Simulation summary

Task: estimate the HSE06 (unrelaxed) result for Ga_Si at the a-Ni0.50Si0.50/Si contact (plane 2, site 3, 4 Si neighbours, sample 4).
Answer: segregation energy from the bulk -0.21 eV and shift of the electron barrier 0.294 eV